Computed values

Compound & Case & Theory & Remark & Activation energy of the vacancy hop relative to Nb's own (barrier difference less binding) [eV] \\
\hline
Ta on Nb's site in amorphous Ni60Nb40 & mean over sites & RPBE on r2SCAN geometries & the same calculation in r2SCAN missed its lab check; a learned potential made the glass; only 2 sites gave a value; sites were chosen for an easy hop of the host's atom & 0.11 \\
In on Nb's site in amorphous NbN & mean over sites & PBEsol on r2SCAN geometries & not checked against measurements; a learned potential made the glass; some hops differ from the host atom's; some hops end in hardly any well; sites were chosen for an easy hop of the host's atom & -1.58 \\